DFT results

Sm3Sc2Pt3 (space group P63/mcm), (10-10) surface / DFT (r2SCAN) / surface energy: 1.08 J/m2
monoclinic Ta2HfCaO8 (space group P2) / PBE0 / net magnetic moment: 0.00 μB/atom
RaNbO3 (space group P63/mmc), (11-21) surface / r2SCAN+rVV10 / surface energy: 1.38 J/m2
orthorhombic Au2Ca6Si9 (space group Fmm2) / DFT (r2SCAN) / formation energy: -0.60 eV/atom